| compound | space group | case | functional | remark | result |
|---|---|---|---|---|---|
| otherwise H-saturated Si(110) surface | - | band of the Si-H stretch of SiH2 bonded to Cl and Si (2 modes per cell) at the reacting site before the step SiH2Cl* → SiH* + HCl(g) (at two bonded surface atoms (Si-SiH2Cl and Si-H)), 1.3 nm² surface cell | r2SCAN+rVV10 | - | mean harmonic wavenumber weighted by IR intensity 2228 cm-1; anharmonicity-corrected wavenumber (Morse model) 2150 cm-1; ω_harm (D in place of H) 1603 cm-1 |
| amorphous SiO2 surface with 4.1 OH groups per nm² | - | band of the Si-O stretch of OH bonded to Si (mixed with the motion of the slab's own bonds; 2 modes per cell) at the reacting site after the step O-H* + Si(nPr)(OMe)3 → O-Si(nPr)(OMe)2* + MeOH, 1.5 nm² surface cell | rev-vdW-DF2 | such values missed their lab check in r2SCAN+rVV10; one small patch, and a learned potential made the glass; the product may have lower forms; less sure, as it couples to atoms that were held | mean harmonic wavenumber weighted by IR intensity 932 cm-1 |
| hydroxylated (-111) surface of monoclinic HfO2 with 2.3 terminal OH/nm² and 2.3 bridging OH/nm² | - | band of the O-H stretch of hydrogen-bonded OH bonded to two Hf (the lower in wavenumber of 2 such; one mode per cell) at the reacting site before the step (O)2HfCl2* + H2O → (O)2HfCl(OH)* + HCl (earlier: HfCl4 binds at O-H and loses Cl as HCl, then the grafted group loses Cl as HCl to another O-H), 1.3 nm² surface cell | r2SCAN+rVV10 | such values missed their lab check in r2SCAN+rVV10 | band position (harmonic approximation) 3220 cm-1; ω_harm (D in place of H) 2347 cm-1 |
| α-aluminum(III) oxide | R-3c | vacancy-nitrogen pair (Vac_Al–N_O), charge +4, C1 symmetry, local vibrational mode: the 3rd highest of 3, mainly a stretch of O-N | RPBE at r2SCAN's lattice | its lab check passed, but had no case like this | harmonic wavenumber ν̃ 886 cm-1 |
| β-trisilicon tetranitride | - | hydrogen-germanium pair (H_i–Ge_Si), charge -1, Cs symmetry, local vibrational mode: the highest of 2, mainly a stretch of N-H | RPBE at r2SCAN's lattice | - | harmonic wavenumber ν̃ 3466 cm-1 |